Simulation summary

compound	space group	system	theory	mean outward NN displacement Δr around the defect [angstrom]	displacement d_max of the most displaced host atom [angstrom]
Cs2MgPb	Cmcm	neutral Pb vacancy, 32-atom cell	r²SCAN	-0.009	0.169